NbW2B [Cmcm], (1 1 1) surface by r²SCAN → E_vac − EF 4.66 eV
W4BeB4 [C2/m], (3 1 -1) surface by r²SCAN → E_vac − EF 4.85 eV
MnN [F-43m], (110) surface by r²SCAN → E_vac − EF 4.51 eV
Hf10Tl2Ga3C6 [P-6m2], (0001) surface by r²SCAN → E_vac − EF 4.39 eV
ScBr2 [P-3m1], (0001) surface by r2SCAN+D4 → E_vac − EF 3.31 eV
Ti2MoTe2S4 [R-3m], (0001) surface by r²SCAN → E_vac − EF 5.90 eV
Y2Pd [I4/mcm], (1 1 0) surface by r²SCAN → E_vac − EF 3.07 eV
Rh2InAl [P4/mmm], (1 0 2) surface by r2SCAN+rVV10 → E_vac − EF 4.86 eV